crystal; space group; case; theory; result
CdBi₆; #148; -; r2SCAN+rVV10; "crystallographic density D_x 10.06 g/cm3; energy relative to competing phases 71 meV/atom; cohesive energy 2.30 eV per atom; Fermi-level density of states 0.49 per eV per atom"
Nb9PS8; P-6m2; -; r2SCAN meta-GGA; "shear elastic modulus 109 GPa; Young's modulus 275 GPa"
Rb2CuNbTe4; Pca21; -; r2SCAN meta-GGA; E_form -0.79 eV per atom
Re₂IrAl₂ (001) surface; #139; -; r2SCAN meta-GGA; electron work function 4.21 eV
RbVWO₆; #9; -; r2SCAN meta-GGA; calculated band gap 2.83 eV
K6AlAs2; Ibam; wavelength: 555, thickness: 200; r2SCAN, for the best-conducting or the mean polarisation; photon energy at which the imaginary part of the interband dielectric function reaches 1 (highest-conductivity polarization or polarization average) 0.60 eV
Ti₂MoC₂N; #166; -; anisotropic Eliashberg theory in r2SCAN; superconducting transition temperature from anisotropic Eliashberg theory in r2SCAN, including any correction for spin-orbit coupling 2.8 K
LiBTe2; I-42d; temperature: 300; r2SCAN+rVV10; c-axis lattice thermal conductivity at room temperature from the Boltzmann transport equation with r2SCAN 7.70 W/(m K)
Cd₂In₄Sn₂AsP₇; #8; -; r2SCAN+rVV10; "crystallographic density D_x 4.91 g/cm3; energy relative to competing phases 16 meV/atom; cohesive energy 3.25 eV per atom"
RbZnIn₂P₃; #131; temperature: 300; Boltzmann equation in the hybrid HSE06; "direction-averaged lattice thermal conductivity κ_lat at room temperature from the HSE06 phonon BTE 1.11 W/(m K); LTC in the most thermally resistive direction at room temperature from the phonon Boltzmann equation at the HSE06 level 1.06 W/(m K); ratio of maximum to minimum directional lattice thermal conductivity at room temperature from the Boltzmann transport equation with HSE06 1.14; mean fractional phonon linewidth ⟨Γ/ω⟩ at room temperature from HSE06 6.1 %; relative coherence contribution to the lattice thermal conductivity at room temperature (BTE, HSE06) 15.95 %"
Hf6WO6N6; R-3; -; r2SCAN meta-GGA; "shear elastic modulus 105 GPa; Young's modulus 275 GPa"
K₂Ti₄O₉; #11; -; r2SCAN+U; Γ_4ph/Γ_total of heat-carrying phonons at room temperature (r2SCAN+U, BTE) 6.0 %